First-principles data

DFT-HSE06 predicts that hexagonal ZrCuSn (space group P63mc) (ε_biax = +1.5% in the (0001) plane, all other strains zero) has a calculated band gap of 0.00 eV.

TPSS predicts that Y2Pt3PdGa2 (space group P3m1) has a calculated band gap of 0.00 eV.